Simulation summary

When the V_Al^× defect (site 2 of 3) in Ga3Al4BN8 (space group Cm) (32-atom cell) is calculated with DFT (r2SCAN) (remark: doubtful: the run may have ended in a false, metastable or unconverged electronic or spin state), the total spin moment per cell is 1 μ_B and the highest spin magnetic moment among all atomic sites is 0.543 μ_B.
When the Cu_Mn defect in a sheet of HMnCl3 (1 in 6) is calculated with hybrid DFT (HSE06) (remark: not the ground state; doubtful), the ionization potential (IP) is 7.4 eV.
When Hf substituting for Ti in TiCr2 (space group Fd-3m) (1 in 8) is calculated with DFT (LDA), the electronic density of states near the Fermi level (within about 0.4 eV) is 0.676 states/eV per atom.
We ran DFT (r2SCAN) on the Co_Pd defect (site 2 of 2) in VPd3Au12 (space group P4/mmm) (1 in 6) and found that its cell length a is 4.045 angstrom, its unit-cell parameter c is 16.44 angstrom, its mean dopant-site bond length (CN = 12) is 2.862 angstrom and its relative variation of the volume per atom is -0.264 %.